{"formula": "MgZnGa4O8", "sg": "C2/m", "xc": "vdW-DF3-opt2", "calculated largest eigenvalue gap in the neighborhood of the Fermi level [eV]": 1.690, "calculated ε(lowest unoccupied) − ε(highest occupied) [eV]": 1.690, "observed": "Zn0.5Mg0.5Ga2O4 (alloy, spinel, Fd-3m): optical gap = 4.75 eV (single crystal, 298 K, direct, from α² extrapolation, optical absorption)"}
{"formula": "ScTeI", "case": "S substituting for Te in a sheet, 1 in 12", "xc": "PBEsol", "remark": "doubtful", "ionization energy [eV]": 5.17}
{"formula": "Ti5Ge3", "sg": "P63/mcm", "case": "Fe substituting for Ti (8-fold site), 1 in 20", "xc": "TM", "remark": "doubtful: it includes the strain energy of another functional's geometry", "substitution energy E_sub [eV]": 1.15}
{"formula": "SnZnSe2", "sg": "P6_3mc", "case": "neutral vacancy on the Sn sublattice, 32-atom cell, from the pure elements", "xc": "HSE06+D3(BJ)", "remark": "doubtful: it includes the strain energy of another functional's geometry", "E_form [eV]": 2.37}
{"formula": "ScAuIn", "sg": "P-6m2", "xc": "MACE-MPA-0 (machine-learned potential)", "Hill-averaged shear modulus GH [GPa]": 35.74, "isotropic Young's modulus in the Voigt–Reuss–Hill (VRH) scheme [GPa]": 94.52, "C11 [GPa]": 177.0, "C12 [GPa]": 110.9, "C13 [GPa]": 38.32, "C33 [GPa]": 117.1}
{"formula": "CuZnBi", "case": "Se atom occupying a Bi lattice site in a sheet, 1 in 8", "xc": "PBEsol", "remark": "doubtful", "DOS near EF (about ±0.4 eV) [states/eV per atom]": 0.257}
{"formula": "cubic TiS2", "sg": "Fd-3m", "case": "Ir substituting for Ti, 1 in 16", "xc": "rMS-RPBEl", "remark": "doubtful: it includes the strain energy of another functional's geometry", "substitution energy E_sub [eV]": 3.67}
{"formula": "HfPdZn2", "sg": "F-43m", "xc": "r²SCAN", "mean atomic volume [Å³/atom]": 15.7}
{"formula": "MgLa3In12", "sg": "P4/mmm", "case": "Hf substituting for La (site 1 of 2), 1 in 6", "xc": "SG4", "DOS near EF (about ±0.4 eV) [states/eV per atom]": 0.478}
{"formula": "MgPd4Zn2Ga", "sg": "P4/mmm", "case": "neutral vacancy on the Pd sublattice, 32-atom cell", "xc": "r²SCAN", "DOS near EF (about ±0.4 eV) [states/eV per atom]": 0.315}
{"formula": "ZrPd6Bi", "sg": "P4/mmm", "xc": "r²SCAN+SOC", "DOS near EF (about ±0.4 eV) [states/eV per atom]": 0.405}
{"formula": "InGa3Al2N6", "sg": "P31m", "xc": "LDA", "CBM effective mass [m0]": 0.21}
{"formula": "Pb3SSeTe", "sg": "P3m1", "case": "neutral Pb-on-Te antisite defect (site 1 of 2), 36-atom cell, from the pure elements", "xc": "PBEsol", "remark": "doubtful", "E_form [eV]": 2.30}
{"formula": "BaTiO3", "sg": "C222_1", "xc": "HSE06", "calculated largest eigenvalue gap in the neighborhood of the Fermi level [eV]": 3.661, "calculated ε(lowest unoccupied) − ε(highest occupied) [eV]": 3.661, "observed": "BaTiO3 (perovskite): band gap = 3.2 eV (approximate, undoped)"}
{"formula": "TaPt(001)", "sg": "Pmma", "case": "14.9 Å film", "xc": "r²SCAN", "vacuum work function [eV]": 4.05}
{"formula": "TiSnPtSe6", "sg": "P312", "xc": "r²SCAN", "remark": "doubtful: it includes the strain energy of another functional's geometry", "E_f [eV per atom]": -0.66}